Simulation summary

| crystal | system | method | remark | log10(equilibrium coverage) of the molecularly adsorbed species at 250 °C, as a fraction of sites and with reactions neglected |
|---|---|---|---|---|
| clean Ru(0001) | tricarbonyl(trimethylenemethane)ruthenium adsorbed on a full inhibitor layer of (tert-butyl)(dimethylamino)dimethylsilane (bound by SiMe2(tBu)(NMe2) → SiC8H20N* + ½ H2; 1.9 per nm²), at a gas pressure of 10 Pa, in a 1.57 nm² simulation cell | transition-state theory on optB88-vdW//r2SCAN+rVV10 | not checked against measurements; it binds more strongly between the inhibitors; with estimated vibrations | -6.9 |